Cr2CoPt9 (space group No. 123) by r2SCAN+SOC -> magnetic anisotropy constant 0.63 MJ/m³, magnetic anisotropy energy 0.23 meV per magnetic atom
Ni6InAl (space group No. 123) by r2SCAN meta-GGA -> width of hyperbolic range 0.00 eV
Pb4V2O4(Se2O5)(SeO3)4 (space group Fdd2), on the r2SCAN structure by G0W0@PBE -> theoretical least direct gap 4.19 eV
Cu2InBSe4 (space group I-4), Se on B's site by HSE06 hybrid DFT -> transition level above valence band (+1/0) 0.39 eV, transition level below conduction band (+1/0) 1.32 eV, transition level above valence band (-2/-3) 1.30 eV, transition level below conduction band (-2/-3) 0.42 eV
Sb(0001) on AlN(10−10) (wurtzite structure) by r2SCAN+rVV10 (remark: this method failed its lab check) -> contact angle 42 degrees
Ni3PtCu3 (space group No. 176) by r2SCAN meta-GGA -> field gradient Vzz (Pt) -2.23 ×10²¹ V/m², field gradient's asymmetry (Pt) 0.00
Ba6IrPtAu2 (space group No. 146), 193Ir Mössbauer parameters by r2SCAN meta-GGA -> quadrupole splitting (Ir) -0.19 mm/s, field gradient Vzz (Ir) -1.22 ×10²¹ V/m², field gradient's asymmetry (Ir) 0.00
SrH2(011)/PbS(100) heterojunction by r2SCAN+rVV10 with HSE06 band edges (remark: this method missed its lab check) -> conduction offset (film less substrate) 2.01 eV
Ni15Zn4Sn (space group No. 123) by r2SCAN+SOC -> magnetic anisotropy constant 0.30 MJ/m³, magnetic anisotropy energy 0.030 meV per magnetic atom, magnetic anisotropy field 2.3 T, magnetic hardness parameter 1.87, bound on the energy product 21 kJ/m³
Nb2TeS3 (space group No. 6) by r2SCAN+rVV10 -> rms displacement along one axis at 298 K (Nb) 0.083 Å, rms displacement along one axis at 298 K (Te) 0.088 Å, rms displacement along one axis at 298 K (S) 0.090 Å
NiPtGe2 (space group P21/m) by r2SCAN meta-GGA -> field gradient Vzz (Pt) 10.1 ×10²¹ V/m², field gradient's asymmetry (Pt) 0.42
Sb2OTe2 (space group No. 12), missing Te atom (v_{Te}), site multiplicity 4, Wyckoff letter i, coordinates 0.35, 0, 0.41 by HSE06 hybrid DFT (remark: further charges may be stable) -> transition level above valence band (+2/+1) 0.18 eV, transition level below conduction band (+2/+1) 0.23 eV